compound	system	functional	remark	mean initial-state chemical shift in O 1s binding energy with respect to the same sites in the defect-free host [eV]
non-crystalline In-Ga oxide of metal composition In:Ga = 1:2	15 O atoms (those within 4 Å of the defect) at an O vacancy holding one H (charge -1; as H on metal; the missing O was bonded to 1 In and 3 Ga; nearest metals Ga at 1.4 Å, Ga at 2.0 Å, Ga at 2.3 Å, In at 3.1 Å and Ga at 3.3 Å)	r²SCAN	not checked against measurements; a learned potential made the glass; metals trap two of the electrons, and in HSE06 such forms are almost never as stable as charge +1; without the cell's charged background, about 0.2 eV higher per unit of positive charge	-0.06